Calculated properties

r2SCAN-D4//ωB97X-D3(BJ) run on gas-phase dissociative electron attachment e⁻ + ScCl2(OMe) → ScCl(OMe) + Cl⁻ (remark: not checked against measurements) finished: thermochemical threshold energy at 0 K = 1.72 eV
r2SCAN-D4//ωB97X-D3(BJ) run on gas-phase electron-impact dissociative ionization AsHF2 + e⁻ → F⁺ + AsHF + 2e⁻ (remark: not checked against measurements) finished: thermochemical threshold energy at 0 K = 22.11 eV
ωB97M-V//ωB97X-D3(BJ) run on gas-phase dissociative electron attachment e⁻ + RuCpH(CO) → RuCp(CO)⁻ + H (remark: not checked against measurements) finished: thermochemical threshold energy at 0 K = 1.89 eV
CCSD(T)//ωB97X-D3(BJ) run on dissociative attachment process e + Si2HCl5 → Cl⁻ + SiHCl2SiCl2 in the gas phase, parent molecule: pentachlorodisilane (remark: not checked against measurements) finished: thermochemical threshold energy at 0 K = 1.07 eV
B2GP-PLYP-D3(BJ)//ωB97X-D3(BJ) run on the gas-phase dissociative ionization e⁻ + TiCpMe2 → TiMe2⁺ + Cp + 2 e⁻ (remark: not checked against measurements) finished: thermochemical threshold energy at 0 K = 10.96 eV
ωB97M-V//ωB97X-D3(BJ) run on the gas-phase dissociative ionization e⁻ + ZrCp2Cl → ZrCp2 + Cl⁺ + 2 e⁻ (remark: not checked against measurements) finished: thermochemical threshold energy at 0 K = 18.26 eV
r2SCAN-D4//ωB97X-D3(BJ) run on dissociative attachment process e + SiHClBr2 → H⁻ + SiClBr2 in the gas phase (remark: not checked against measurements) finished: thermochemical threshold energy at 0 K = 2.89 eV
B2GP-PLYP-D3(BJ)//ωB97X-D3(BJ) run on the gas-phase dissociative ionization e⁻ + YCl3(C2H4) → YCl2(C2H4) + Cl⁺ + 2 e⁻ (remark: not checked against measurements) finished: thermochemical threshold energy at 0 K = 17.75 eV
CCSD(T)//ωB97X-D3(BJ) run on gas-phase dissociative electron attachment e⁻ + ZnMe(OiPr) → ZnMe + OiPr⁻ (remark: not checked against measurements) finished: thermochemical threshold energy at 0 K = 2.23 eV
r2SCAN-D4//ωB97X-D3(BJ) run on gas-phase dissociative ionization e⁻ + RuCpEt(CO) → RuEt(CO) + Cp⁺ + 2 e⁻ (remark: not checked against measurements) finished: thermochemical threshold energy at 0 K = 12.18 eV
CCSD(T)//ωB97X-D3(BJ) run on SnCl2⁺ + NH3 + 2e⁻ channel in electron ionization of gas-phase SnCl2(NH3) (remark: not checked against measurements) finished: thermochemical threshold energy at 0 K = 10.90 eV
PBE0-D3(BJ)//ωB97X-D3(BJ) run on gas-phase ion-pair formation e⁻ + BCl(OMe) → BCl⁻ + OCH3⁺ (rearranged) + e⁻ (remark: not checked against measurements) finished: thermochemical threshold energy at 0 K = 11.52 eV
B2GP-PLYP-D3(BJ)//ωB97X-D3(BJ) run on the gas-phase dissociative ionization e⁻ + LaCl2(OMe) → LaCl2⁺ + OCH3 + 2 e⁻ (remark: not checked against measurements) finished: thermochemical threshold energy at 0 K = 10.91 eV
ωB97M-V//ωB97X-D3(BJ) run on Rh(CO)⁺ + SiH3 + 2e⁻ channel in electron ionization of gas-phase Rh(SiH3)(CO) (remark: not checked against measurements; unsure, as CCSD(T) disagrees) finished: thermochemical threshold energy at 0 K = 10.38 eV
r2SCAN-D4//ωB97X-D3(BJ) run on gas-phase electron-impact dissociative ionization CHF3 + e⁻ → F⁺ + CHF2 + 2e⁻ finished: thermochemical threshold energy at 0 K = 22.80 eV
B2GP-PLYP-D3(BJ)//ωB97X-D3(BJ) run on gas-phase ion-pair formation e⁻ + Zr(iPr)Cl3 → ZrCl3⁻ + iPr⁺ + e⁻ (remark: not checked against measurements; a ground state's spin is unsure; spin-contaminated) finished: thermochemical threshold energy at 0 K = 8.78 eV